[r²SCAN+rVV10] a-TiO2 (4.1 OH/nm²), reaction C6H6N* + H2 → aniline + H* at a full inhibitor layer of aniline (bound by aniline + OH* → C6H6N* + H2O; 2.7 per nm²), 1.46 nm² cell (remark: one patch of a glass that a learned potential made): Bader charge of the reacting Ti atom at the transition state = 2.24 e, Bader charge of the reacting N atom at the transition state = -1.26 e
[r²SCAN+rVV10] clean TiN (100) facet, reaction InCp → C5H4In* + H* (by C-H scission, on the surface's metal atoms; InCp = (cyclopentadienyl)indium), 1.16 nm² cell (remark: its electronic state is in doubt): Bader charge of the reacting Ti atom at the transition state = 1.89 e, Bader charge of the reacting C atom at the transition state = -0.40 e, Bader charge of the reacting H atom at the transition state = -0.23 e